Simulation summary

Calculations on chromium on the indium site in cubic InP [F-43m] with DD-RSH-CAM (remark: this charge state isn't settled) yield a shortest Cr–P separation, defect charge +1 of 2.42 angstrom, a Cr dopant offset from the lattice site at q = +1 of 0.11 angstrom, a shortest Cr–P separation, defect charge 0 of 2.41 angstrom, a Cr dopant offset from the lattice site at q = 0 of 0.06 angstrom, a shortest Cr–P separation, defect charge -1 of 2.45 angstrom and a Cr dopant offset from the lattice site at q = -1 of 0.03 angstrom.

Calculations on an interstitial chromium atom in ordered InAs0.25P0.75 [P-43m] (ordered alloy) with DD-RSH-CAM yield a shortest Cr–P separation, defect charge +2 of 2.49 angstrom and a shortest Cr–P separation, defect charge +1 of 2.55 angstrom.